First-principles data

At the DFT-r2SCAN level, SrCaHf2N4 (P4mm, tetragonal) (ε_biax = +1.6% in the (001) plane) shows a volume per atom of 16.5 A^3/atom.

According to HISS, ZrSnO4 (Cmmm, orthorhombic) (under an applied pressure of 4 GPa) has a computed minimum direct band gap of 5.155 eV.

According to DFT-PBEsol, MgCdZn3Te5 (Imm2, orthorhombic) (remark: without LO-TO splitting) has a highest-frequency Γ mode without LO–TO splitting of 288 1/cm.

According to optB88-vdW, CaAuZn2Si (I4mm) has an E_f of -0.47 eV per atom.